PBEsol ΔSCF on r2SCAN+rVV10 geometries run on clean Cu₂O(111), surface Cu atom (bonded to O, and to Cl of the adsorbate; 0.5 Å below the adsorbate-free surface's top heavy atom) beside reacted AlMe2Cl (split into CH3AlCl (on Cu and O) and CH3O (with O from the slab, with no bond to the surface)), surface coverage 0.81 nm⁻² (remark: its lab check passed, but had no case like this; another termination may be more stable; the surface is metastable, as it has a lower form; other products may be lower; less sure for a transition metal in a compound) finished: core-level Cu 2p3/2 binding-energy shift (relative to the substrate's own line) = 0.47 eV
RPBE ΔSCF on r2SCAN+rVV10 geometries run on uncovered, distorted (100) face of TaN in its cubic phase, C atom (bonded to H, 2 C and Zr; one of 5 alike) of intact adsorbed ZrCp(NMe2)3, surface coverage 0.65 nm⁻² (remark: its lab check passed, but had no case like this; the thin slab distorts; the surface is metastable, as it has a lower form; the slab is probably too thin, so it may be 0.4 eV off; the hole is probably overscreened in this small cell; a charge-transfer final state, so the main line may lie higher) finished: core-level C 1s binding energy (from the Fermi level, calibrated to one measured line) = 285.28 eV
r2SCAN ΔSCF on HSE06 geometries run on Hf₀.₅Zr₀.₅O₂/SiO₂/Si(001), Si atom (bonded to 4 O at 1.57 to 1.70 Å; 3.5 Å from the defect's centre; 0.9 Å into the amorphous Hf0.5Zr0.5O2 from the SiO2/Hf0.5Zr0.5O2 interface nearest the channel's lower face) at an O vacancy (charge +2; 2.3 Å into the amorphous SiO2 from the SiO2/Hf0.5Zr0.5O2 interface nearest the channel's lower face) in a stack (remark: atoms' shifts narrowly missed their lab check; one small model of the interface; includes a wider rearrangement of the stack; atoms move off their sites; a final state kept from drawing electrons into an empty level; the frozen core made Si's shifts 12% too large in test molecules; includes this model's interface dipole) finished: core-level Si 2p binding-energy shift (relative to the mean line inside the Si without the defect) = 3.69 eV
rev-vdW-DF2 run on overall reaction ScI₃(g) + (5/4) Si₂H₆(g) = ScSi(s) + (3/2) SiI₂(g) + (15/4) H₂(g) (remark: this method missed its lab check, putting depositions too far uphill) finished: electronic reaction energy = 1.81 eV, reaction free energy with each gas at 1 bar (200 °C) = 0.12 eV, reaction free energy with each gas at 1 bar (300 °C) = -0.20 eV, reaction free energy with each gas at 1 bar (400 °C) = -0.52 eV
DD-PBE0 on HSE06 geometries run on cubic diamond (carbon), substitutional Os atom, charge +1, spin 1/2, about D2d symmetry, nucleus: C with 4 C at 1.51 to 1.56 Å, 2.59 Å from the atom with the most spin, mean of 8 alike finished: isotropic ¹³C hyperfine coupling a = 8.55 MHz, axial ¹³C hyperfine coupling b (A∥ = a + 2b) = 1.56 MHz, net spin on the atom (in its Voronoi cell) = 0.008 electrons
r2SCAN with semicore states run on amorphous In-Ga-Zn oxide (In:Ga:Zn = 4:1:1), O atom (bonded to 3 In and 1 Ga at 1.88 to 2.63 Å), defect-free, quenched sample 5 (remark: such values missed their lab check; a learned potential made the glass) finished: quadrupole coupling C_Q of ¹⁷O = 4.39 MHz
r2SCAN+rVV10 run on amorphous SiOₓ with x = 1.75 (modelled as Si40O70), reaction Si-Si + HCl → Si-Cl + H-Si of one molecule with one Si-Si bond, at one 2.38 Å bond picked as typical, with the attacked Si bonded to 3 O and 1 Si, and the leaving Si to 3 O and 1 Si at angles of 107°, 108° and 118° to the bond (remark: not checked against measurements; the glass is a bond-switching model) finished: energy of the molecule beside the bond before it reacts (relative to the free gas and the empty glass) = -0.12 eV
rev-vdW-DF2 run on clean Re(0001), ordered monolayer of the thiol C6H6S (R-SH → RS* + ½ H2, R = phenyl), 4.36 molecules/nm², 2 per cell (remark: not checked against measurements) finished: reaction energy per molecule (from the uncoated surface and the gas, negative if favourable) = -2.22 eV, reaction energy per area (from the uncoated surface and the gas, negative if favourable) = -9.7 eV/nm², work function of the uncoated surface = 5.28 eV
DD-PBE0 on r2SCAN geometries run on an extra Pt atom in amorphous Al2O3, charge +1, Fermi level at mid-gap, mean over cells' lowest sites (remark: not checked against measurements; a learned potential made the glass) finished: solution energy (against a free Pt atom) = -1.91 eV
PBEsol with a finer k-mesh on r2SCAN+rVV10 geometries run on MFM capacitor at V = 0 (film: Pca21 ZrO₂ (001), both electrodes: Ta (110)), single-domain ferroelectric 8 cation planes thick, misfit taken up by straining bcc Ta, abrupt interfaces, taking P = 0 for cubic fluorite (remark: the same calculation in r2SCAN+rVV10 missed its lab check; includes any change in the interface's bonding) finished: change in the electron barrier on polarization switching (pointing away from the electrode minus toward it) = -0.42 eV
HSE06 hybrid DFT run on baddeleyite-type hafnium(IV) oxide, pair made of substitutional S on the O site and substitutional Ta on the Hf site, charge -1, spin 1, on the O site with 3 Hf at a mean 2.08 Å, about C1 symmetry, nucleus: Hf with 7 O at 2.06 to 2.25 Å, 3.32 Å from the atom with the most spin (remark: hardly checked against measurements for such a metal; the isotropic part lacks core polarization) finished: principal ¹⁷⁷Hf hyperfine value (smallest in size) = 5.20 MHz, principal ¹⁷⁷Hf hyperfine value (middle in size) = 5.48 MHz, principal ¹⁷⁷Hf hyperfine value (largest in size) = 5.68 MHz
ωB97M-V/SMD//B3LYP-D4 run on formation of SiF₃(OH) and SiH(GeH₃)₂(SiH₃) from SiF₃(Si(GeH₃)₂(SiH₃)) and H₂O in aqueous solution, 1 M undissociated species in pure water, implicit solvent only (remark: checked against only a few measurements) finished: Gibbs energy of reaction at 25 °C = -104.0 kJ/mol, electronic energy of reaction = -81.2 kJ/mol
ωB97X-D3(BJ) run on reactant complex (RC) of the oxidative addition RhCl(PF₃)(g) + CH₃OH(g) → RhH(CH₃O)Cl(PF₃)(g), total spin 1 finished: entropy at 298 K and 1 bar relative to the separated reactants = -136.3 J/(mol K), total Hirshfeld charge on the first reactant's atoms = -0.10 e, net spin population on the first reactant's atoms = 1.93
LAK ΔSCF on r2SCAN geometries run on non-crystalline InGaZnO₄, O atom (neighbours Ga at 1.85 Å (which has 4 O), In at 2.12 Å (5 O), In at 2.14 Å (5 O); 3.62 Å from the defect) at an O vacancy with one H 2.4 Å away (charge -1; as H on metal; the missing O was bonded to 3 In and 1 Ga; the metals nearest to the vacant site are Ga at 1.4 Å, In at 1.9 Å, In at 2.1 Å, In at 2.5 Å and Ga at 3.4 Å) (remark: not checked against measurements; a learned potential made the glass; it may ionize in a larger cell; metals trap two of the electrons, and in HSE06 such forms are almost never as stable as charge +1; without the cell's charged background, about 0.2 eV higher per unit of positive charge) finished: core-level O 1s binding-energy shift (relative to its element's mean in the defect-free film) = -0.16 eV
ωB97M-V/C-PCM//B3LYP-D4 run on aqueous cleavage of the Si-O bond of Si(OH)2-O in the ring Si(OH)2O(SiH2O)3 (a cluster model of SiO2) by HF2⁻ with NH4⁺, microsolvated by 3 additional H2O, c(preassociated etchant) = 1 mol/L, associative path (remark: this method missed its lab check) finished: Gibbs energy of the reactant complex relative to the separated reactants (25 °C) = 19.3 kJ/mol, Gibbs energy of the first transition state relative to the separated reactants (Si-F forms and H transfer, 25 °C) = 44.9 kJ/mol, Gibbs energy of the first intermediate relative to the separated reactants (adduct, 25 °C) = 28.4 kJ/mol, Gibbs energy of the second intermediate relative to the separated reactants (adduct, 25 °C) = 42.1 kJ/mol, Gibbs energy of the third transition state relative to the separated reactants (Si-O breaks, 25 °C) = 43.8 kJ/mol, Gibbs energy of the product complex relative to the separated reactants (25 °C) = 21.9 kJ/mol
r2SCAN+rVV10 run on initially bare NiSi(010), in the setting Pnma, whose b is the shortest axis, after adsorbing 3.5 S per nm², 1.13 nm² cell (remark: a rebuilt layer, which a real surface needn't reach; the starting surface has a lower form) finished: mean Bader charge (added S bonded to 1 Ni and 2 Si) = -1.18 e, mean S-Ni bond length (added S bonded to 1 Ni and 2 Si) = 2.431 Å, mean S-Si bond length (added S bonded to 1 Ni and 2 Si) = 2.224 Å
r2SCAN meta-GGA run on monoclinic ZrO2 [P21/c], Ga on Zr's site next to Ga on Zr's site, in its lowest form at each charge (remark: not checked against measurements) finished: relaxation volume (charge 0) = -0.6 Å³, slope of the formation energy with tensile biaxial strain in the (001) plane (charge 0) = 177 meV/%, slope of the formation energy with tensile strain under uniaxial stress along [100] (charge 0) = 31 meV/%
r2SCAN+rVV10 run on (0001) surface of β-Si₃N₄ covered by 6.0 NH₂ and 6.0 NH per nm², reaction N-SiHCl2* + NH2 → N-SiCl2(NH2)* + H (ligand's substitution by a radical; following N-H* + SiHCl3 → N-SiHCl2* + HCl; the grafted Si is bonded to one NH of the surface), in-plane supercell area 1.50 nm² finished: zero-point correction to the reaction energy (from the separated reactants to the separated products) = -0.02 eV
ωB97M-V//ωB97X-D3(BJ) run on intermediate of the gas-phase ligand exchange ScCp2Cl + AlH3 → ScHCpCl + AlH2Cp, spin singlet, original and newly formed bonds coexisting (remark: not checked against measurements) finished: enthalpy at 298 K relative to the separated reactants = -74.5 kJ/mol
LDA on rescaled PBEsol geometries run on Ir [Fm-3m], step along [1-10] on the (110) surface, unreconstructed, one layer high (remark: the same calculation in r2SCAN+rVV10 missed its lab check; not converged with the slab's thickness or the k-mesh; the unreconstructed terrace may be unstable against steps) finished: step formation energy per length (extrapolated to an isolated step from terraces 5.8 to 13.4 Å wide) = -45.3 meV/Å
DD-r2SCAN run on wurtzite BeO [P63mc], Li on Be's site next to Li on Be's site, in its lowest form at each charge (remark: not checked against measurements) finished: relaxation volume (charge 0) = 11.0 Å³, slope of the formation energy with tensile biaxial strain in the (001) plane (charge 0) = -213 meV/%, slope of the formation energy with tensile strain under uniaxial stress along [100] (charge 0, minimum over orientations) = -157 meV/%, slope of the formation energy with tensile strain under uniaxial stress along [100] (charge 0, maximum over orientations) = 38 meV/%
r2SCAN meta-GGA run on SiC (polytype 3C, space group F-43m, dopant Pb, Si-site dopant occupancy 3.12%, concentration 1.5×10²¹ cm⁻³), periodic dopant array, charge state q = 0, cell fixed to the undoped r2SCAN lattice, local symmetry -43m (remark: not checked against measurements) finished: mean nearest-neighbor distance of Pb = 2.144 Å, displacement of Pb from the lattice site = 0.00 Å, mean nearest-neighbor distance of the replaced atom in the undoped host = 1.887 Å
r2SCAN + transition-state theory run on oxygen vacancy in amorphous In–Ga–O (In:Ga = 3:1), 180-atom model no. 6 (remark: a learned potential made the glass; not checked against measurements; corrected for the glass's own relaxation) finished: log10 of the diffusivity's Arrhenius prefactor in cm²/s (charge +2, 100 to 400 °C) = -0.3
HSE06 on r2SCAN geometries run on amorphous multicomponent oxide with In, Ga and Zn cations in a mole ratio of 2:1:3, O atom (bonded to 2 In and 1 Ga; 3.70 Å from the defect) at interstitial H (charge -1; as H on metal; nearest metals In at 1.8 Å, Zn at 2.4 Å, Zn at 2.5 Å, In at 2.8 Å and Zn at 3.0 Å) (remark: such values missed their lab check; a learned potential made the glass; usually not the lowest form at this charge; the sign means little, as η is near 1) finished: quadrupole coupling C_Q of ¹⁷O = 5.34 MHz
LAK on r2SCAN geometries run on amorphous Ga-Zn mixed oxide with a molar Ga-to-Zn ratio of 1:2, Ga atom (with a share of the trapped electrons; neighbours O at 1.86, 1.87 and 1.92 Å; nearest metal Ga at 2.62 Å; 1.56 Å from the defect) at an O vacancy (charge 0; the missing O was bonded to 3 Ga and 1 Zn; nearest metals Ga at 1.6 Å, Ga at 1.7 Å, Ga at 2.1 Å, Zn at 2.4 Å and Ga at 3.1 Å) (remark: such values missed their lab check; a learned potential made the glass) finished: quadrupole coupling C_Q of ⁷¹Ga = -12.4 MHz, field-gradient asymmetry η = 0.50
DD-RSH-CAM run on ordered Mg₀.₂₅Zn₀.₇₅Se [P4̄3m], Ni interstitial defect, alloy with ordered site occupancies finished: distance from the Ni atom to its nearest neighbour, Se (charge +2) = 2.46 Å, distance from the Ni atom to its nearest neighbour, Se (charge +1) = 2.46 Å
HSE06 hybrid DFT run on O vacancy with added 2 H near the interface of amorphous Al2O3 on ZnO(11-20), at a depth of 0.5 Å in amorphous Al₂O₃ from interface 1 (remark: one site in one model; one charge is only metastable; this method missed its lab check) finished: transition level above valence band of ZnO (+2/+1) = 5.67 eV, transition level above valence band of ZnO (+2/0) = 3.38 eV
r2SCAN+rVV10 run on glassy La₂O₃, reaction La-O + H2O → La-OH + H-O of one molecule with one La-O bond, at one 2.34 Å bond picked as typical, with the attacked La bonded to 7 O, and the leaving O to 4 La at angles of 96°, 102° and 102° to the bond, with the molecule beside it, before it reacts (remark: a learned potential made the glass; other bonds change too) finished: Bader charge of the attacked La = 2.09 e, Bader charge of the leaving O = -1.37 e, Bader charge of the molecule's O = -1.34 e, Bader charge of the transferred H = 0.62 e
LAK on r2SCAN geometries run on Ge-substituted GaSb (F-43m, 3.12% Ge occupancy on the Sb site, 5.5×10²⁰ cm⁻³), neutral dopants in a periodic supercell, lattice constants fixed at the undoped r2SCAN+rVV10 values, without SOC (remark: not checked against measurements) finished: band velocity relative to the undoped band's (corrected for the array's band folding, at the Fermi surface) = 1, spectral weight kept by the unfolded band (at the Fermi surface) = 99 %, share of the band on Ge (at the Fermi surface) = 2.4 %, share of the band on the replaced atom before doping (at the Fermi surface) = 2.4 %
optB88-vdW//rev-vdW-DF2 run on the reaction C2H5* → C2H4* + H* on Si-terminated Mo5Si3(110) (remark: the same calculation in rev-vdW-DF2 missed its lab check) finished: activation barrier from the adsorbed reactant = 1.24 eV
transition-state theory on HSE06-D3(BJ)//r2SCAN+rVV10 with a CCSD(T) cluster correction run on Si(110):F with one F per top Si, etch step (*Si)SiF3 + Cl(g) → *Si• + SiClF3(g) (Cl• breaking the last Si-Si back bond; once the site has reacted with 2 F2), 1.25 nm² slab cell (remark: this method missed its lab check on barriers; a barrierless path may exist; semilocal DFT tends to lower or remove radicals' barriers; without the halogen atom's spin-orbit coupling) finished: log10 of the rate of crossing the barrier in s⁻¹ (from the gas at 1 Torr, per free site, 25 °C) = -3.3, log10 of the rate of crossing the barrier in s⁻¹ (from the gas at 1 Torr, per free site, 250 °C) = 0.0, log10 of the rate of crossing the barrier in s⁻¹ (from the gas at 1 Torr, per free site, 600 °C) = 1.9
rev-vdW-DF2 run on a single Ge adatom on bare WC(0001), ending in W (remark: not checked against measurements) finished: adsorption energy from the free atom (negative if bound) = -4.576 eV